{"compound": "wurtzite AlN", "space_group": "P63mc", "system": "interstitial N, charge +2, spin 1/2, about C1 symmetry, nucleus: Al with 4 N at 1.82 to 1.99 Å, 2.54 Å from the atom with the most spin", "method": "hybrid DFT (HSE06)", "remark": "the isotropic part lacks core polarization", "aluminum-27 A-tensor principal value closest to zero [MHz]": 26.0, "intermediate-magnitude principal component of A(²⁷Al) [MHz]": 26.5, "²⁷Al principal hyperfine constant A_ii (largest in magnitude) [MHz]": 43.5}
{"compound": "α-aluminum(III) oxide", "space_group": "R-3c", "system": "aluminum-site vacancy paired with aluminum-site silicon, charge -1, spin 1/2, about C1 symmetry, nucleus: Al with 6 O at 1.83 to 1.97 Å, 1.87 Å from the atom with the most spin", "method": "hybrid DFT (HSE06)", "remark": "the isotropic part lacks core polarization", "aluminum-27 A-tensor principal value closest to zero [MHz]": -21.6, "intermediate-magnitude principal component of A(²⁷Al) [MHz]": -25.0, "²⁷Al principal hyperfine constant A_ii (largest in magnitude) [MHz]": -25.8}